Computed values

Crystal	Symmetry	Case	Method	Remark	Result
Ti4RuCoCu2	P4mm	-	PBEsol	-	volume 14 Å³ per atom
In2AlP2Sb	Cm	-	r²SCAN	-	volume 27 Å³ per atom
MgZr3Rh4	R-3m	neutral magnesium-site vacancy, 32-atom cell, chemical potentials of the pure elements	r²SCAN	-	formation enthalpy 1.9 eV
Pb2Ti3O8	C2/m	-	HSE06	-	separation of the closest pair of atoms 1.926 Å
Mo3Al2C	P4132	thallium substituting for aluminum, 1 of 8 replaced	WC	doubtful: it includes the strain energy of another functional's geometry	substitutional energy 1.8 eV
Ti2CuAl3	P63/mmc	(10-10) surface, 8.9 Å film	PBEsol+DMFT	-	largest paramagnetic-state d-shell local moment at long times 0.513 μ_B; maximum instantaneous local moment of a d shell 1.728 μ_B; QP mass enhancement 1.384
TaMo2	P4/mmm	-	HISS	-	calculated band gap Eg 0.0 eV
In3Ga2AlAs6	Pm	Er substituting for Al, 1 in 4	PBE0	-	calculated widest gap in the density of states around EF 1.363 eV; calculated E_LUMO − E_HOMO 1.363 eV; M_tot per cell 3 μ_B; largest single-site spin moment (m_max) 2.977 μ_B
Mo2Ga2C	P63/mmc	-	LDA	-	near-Fermi-level density of states (DOS, window half-width ≈ 0.4 eV) 0.429 states/eV per atom
L12 MnPt3	Pm-3m	Co substituting for Mn, 1 in 8	PBEsol	doubtful	near-Fermi-level density of states (DOS, window half-width ≈ 0.4 eV) 0.900 states/eV per atom
Ag2HgSiS2Se2	Fmm2	arsenic substituting for sulfur, 1 of 8 replaced	PET-OMAD-S (machine-learned potential)	-	substitutional energy 1.3 eV
In2AsSb(100) slab	C2/m	13.5 Å thick layer	r²SCAN	-	near-Fermi-level density of states (DOS, window half-width ≈ 0.2 eV) 0.500 states/eV per atom